DFT results

Ir₆RuFe (space group Cmmm)
functional: PBEsol
remark: not the ground state
average volume per atom: 13.6 Å3/atom

PtAlGe (space group F-43m)
functional: PBEsol
average volume per atom: 17.3 Å3/atom